DFT results

With MACE-MPA-0+D3(BJ) (machine-learned potential), we obtain for Al2BP3 in #119 (+6.75% shear deformation between [110] and [001]) a strain energy of 14.16 meV atom⁻¹ and a shear stress σ_s of 3.955 GPa.
Calculations on NaLiZrSe3 in #12 (-1.6% (001) biaxial strain) with GGA-PBEsol yield a strain energy of 3.252 meV atom⁻¹ and a ⟨σ_∥⟩ (tension positive) of -1.530 GPa.